First-principles data

formula & system & functional & remark & result \\
\hline
a-InGaZnO4 (cooling rate 3 K/ps) & O atom (bonded to 2 In and 2 Ga; to 1 In, 2 Ga and 1 Zn without the defect; 3.91 Å from the defect) at interstitial H (charge +1; as a hydroxyl; nearest metals In at 2.3 Å, Zn at 2.4 Å, Zn at 2.4 Å, Ga at 2.7 Å and In at 2.8 Å) & HSE06 on r2SCAN geometries & such values missed their lab check; a learned potential made the glass; includes a lasting rearrangement of the glass & NQCC C_Q for ¹⁷O -4.72 MHz \\
amorphous mixed oxide of indium, gallium and zinc in the atomic proportions 3:1:2 & O atom (bonded to 3 In and 1 Zn; 3.03 Å from the defect) at an O vacancy holding one H (charge +1; as H on metal; the missing O was bonded to 2 In and 1 Ga; nearest metals In at 2.0 Å, In at 2.4 Å, Ga at 2.4 Å, Ga at 3.2 Å and Zn at 3.5 Å) & HSE06 on r2SCAN geometries & such values missed their lab check; a learned potential made the glass & NQCC C_Q for ¹⁷O -2.88 MHz \\
amorphous mixed oxide of indium, gallium and zinc in the atomic proportions 10:1:1 & O atom (bonded to 3 In at 2.01 to 2.17 Å), defect-free, quenched sample 3 & r2SCAN with semicore states & such values missed their lab check; a learned potential made the glass & NQCC C_Q for ¹⁷O 5.37 MHz \\
amorphous mixed oxide of indium, gallium and zinc in the atomic proportions 2:1:1 & O atom (bonded to 3 In and 1 Zn; 3.14 Å from the defect) at interstitial H (charge +1; as a hydroxyl; nearest metals Zn at 2.4 Å, In at 2.6 Å, Zn at 2.6 Å, Ga at 2.7 Å and In at 2.8 Å) & HSE06 on r2SCAN geometries & such values missed their lab check; a learned potential made the glass; includes a lasting rearrangement of the glass & NQCC C_Q for ¹⁷O -2.39 MHz \\
amorphous mixed oxide of indium, gallium and zinc in the atomic proportions 2:2:1 & O atom (bonded to 2 Ga and 2 Zn at 1.92 to 2.19 Å), defect-free, quenched sample 4 & r2SCAN with semicore states & such values missed their lab check; a learned potential made the glass & NQCC C_Q for ¹⁷O -2.97 MHz \\
amorphous mixed oxide of indium, gallium and zinc in the atomic proportions 2:1:2 & O atom (bonded to 3 In and 1 Zn at 1.96 to 2.25 Å), defect-free, quenched sample 4 & LAK on r2SCAN geometries & such values missed their lab check; a learned potential made the glass & NQCC C_Q for ¹⁷O -1.66 MHz \\
amorphous In2O3 & O atom (bonded to 4 In; to 3 In without the defect; 2.95 Å from the defect) at an O vacancy holding one H (charge +1; as H on metal; the missing O was bonded to 3 In; nearest metals In at 2.2 Å, In at 2.2 Å, In at 2.3 Å, In at 3.8 Å and In at 3.8 Å) & DFT-r2SCAN & such values missed their lab check; a learned potential made the glass & NQCC C_Q for ¹⁷O -3.51 MHz; asymmetry parameter of the nuclear quadrupole interaction 0.86 \\
amorphous mixed oxide of indium, gallium and zinc in the atomic proportions 3:2:1 & O atom (bonded to 2 In and 1 Ga at 1.90 to 2.13 Å), defect-free, quenched sample 1 & DFT-r2SCAN & such values missed their lab check; a learned potential made the glass & NQCC C_Q for ¹⁷O 4.58 MHz; asymmetry parameter of the nuclear quadrupole interaction 0.21 \\